Computed values

- otherwise H-covered 3C-SiC(001)-2×1, reaction SiH3* → SiH3(g) (desorption of a radical) at a surface Si atom, a neighbouring Si bears H, 1.52 nm² cell: r2SCAN+rVV10 (remark: not checked against measurements) energy change on desorption 2.97 eV
- otherwise clean (110)-oriented GaAs surface, reaction C2H5* → C2H5(g) (desorption of a radical) at a surface Ga atom, with a bare neighbouring As atom, 1.35 nm² surface cell: rev-vdW-DF2//r2SCAN+rVV10 (remark: not checked against measurements) energy change on desorption 1.23 eV